Computed values

## α-cristobalite GeO2 [P41212], -2.4% uniaxial strain along [110], other dimensions held
r2SCAN results
mean electron mass: 0.44 electron masses

## Lu2IrCo [P4/mmm, No. 123], at 5 GPa
PBEsol+DMFT results
largest lasting moment of a d shell in the paramagnet: 0.445 μB
largest instantaneous moment of a d shell: 1.484 μB
mass enhancement of the quasiparticles: 1.746

## Na3AuTe2 [I4132], +3.6% uniaxial strain along [111]
HSE06 results
computed band gap: 2.9 eV

## BaSrCaPbSe4 [P1, No. 1]
PBEsol results
remark: doubtful: it relaxed to a cell whose proportions differ from the given one's by over 8%
energy of formation: -1.7 eV per atom